DFT results

Formula & Space group & System & Functional & Strong-absorption onset (α = 10 μm⁻¹) [eV] & Reflectance R at λ = 589 nm [%] & Refractive index at 589 nm & 589 nm extinction coefficient & Refractive index at 193 nm & 193 nm extinction coefficient \\
\hline
ordered BeZnS$_{0.5}$Te$_{1.5}$ & Pmm2, No. 25 & at 0.5 GPa & r2SCAN & 3.296 & 23.76 & 2.902 & 0.009 & 2.075 & 2.642 \\